- amorphous In-Ga-Zn oxide (In:Ga:Zn = 10:1:1), 6 Ga atoms, defect-free, quenched sample 2: HSE06 on r2SCAN geometries (remark: such values missed their lab check; a learned potential made the glass) mean absolute C_Q(⁷¹Ga) (all sites) 14.0 MHz, ⁷¹Ga QCC C_Q (mean magnitude over the 3 atoms with oxygen coordination number 4) 14.7 MHz, ⁷¹Ga QCC C_Q (mean magnitude over the 3 atoms with oxygen coordination number 5) 13.4 MHz
- amorphous InGaZnO4 with a low mass density of 4.75 g cm⁻³, 24 Ga atoms, defect-free, melt-quenched sample 7: LAK on r2SCAN geometries (remark: such values missed their lab check; a learned potential made the glass) mean absolute C_Q(⁷¹Ga) (all sites) 17.1 MHz, ⁷¹Ga QCC C_Q (mean magnitude over the 18 atoms with oxygen coordination number 4) 17.5 MHz, ⁷¹Ga QCC C_Q (mean magnitude over the 6 atoms with oxygen coordination number 5) 15.7 MHz
- amorphous 4:1:1 indium-gallium-zinc oxide, 12 Ga atoms, defect-free, melt-quenched sample 1: r2SCAN (remark: such values missed their lab check; a learned potential made the glass) mean absolute C_Q(⁷¹Ga) (all sites) 17.5 MHz, ⁷¹Ga QCC C_Q (mean magnitude over the 6 atoms with oxygen coordination number 4) 17.6 MHz, ⁷¹Ga QCC C_Q (mean magnitude over the 6 atoms with oxygen coordination number 5) 17.3 MHz
- amorphous 1:4:1 indium-gallium-zinc oxide, 48 Ga atoms, defect-free, melt-quenched sample 1: r2SCAN (remark: such values missed their lab check; a learned potential made the glass) mean absolute C_Q(⁷¹Ga) (all sites) 16.0 MHz, ⁷¹Ga QCC C_Q (mean magnitude over the 30 atoms with oxygen coordination number 4) 15.6 MHz, ⁷¹Ga QCC C_Q (mean magnitude over the 15 atoms with oxygen coordination number 5) 17.8 MHz, ⁷¹Ga QCC C_Q (mean magnitude over the 3 atoms with oxygen coordination number 6) 10.8 MHz
- amorphous 4:2:3 indium-gallium-zinc oxide, 16 Ga atoms, defect-free, melt-quenched sample 5: r2SCAN with semicore states (remark: such values missed their lab check; a learned potential made the glass) mean absolute C_Q(⁷¹Ga) (all sites) 15.9 MHz, ⁷¹Ga QCC C_Q (mean magnitude over the 13 atoms with oxygen coordination number 4) 17.2 MHz, ⁷¹Ga QCC C_Q (mean magnitude over the 3 atoms with oxygen coordination number 5) 10.2 MHz
- amorphous In-Ga-Zn oxide (In:Ga:Zn = 2:2:1), 28 Ga atoms, defect-free, quenched sample 8: r2SCAN with semicore states (remark: such values missed their lab check; a learned potential made the glass) mean absolute C_Q(⁷¹Ga) (all sites) 16.3 MHz, ⁷¹Ga QCC C_Q (mean magnitude over the 25 atoms with oxygen coordination number 4) 16.4 MHz
- amorphous 3:1:2 indium-gallium-zinc oxide, 12 Ga atoms, defect-free, melt-quenched sample 3: r2SCAN (remark: such values missed their lab check; a learned potential made the glass) mean absolute C_Q(⁷¹Ga) (all sites) 12.5 MHz, ⁷¹Ga QCC C_Q (mean magnitude over the 10 atoms with oxygen coordination number 4) 12.6 MHz
- amorphous 1:1:2 indium-gallium-zinc oxide, 18 Ga atoms, defect-free, melt-quenched sample 3: r2SCAN with semicore states (remark: such values missed their lab check; a learned potential made the glass) mean absolute C_Q(⁷¹Ga) (all sites) 18.5 MHz, ⁷¹Ga QCC C_Q (mean magnitude over the 13 atoms with oxygen coordination number 4) 16.6 MHz, ⁷¹Ga QCC C_Q (mean magnitude over the 5 atoms with oxygen coordination number 5) 23.2 MHz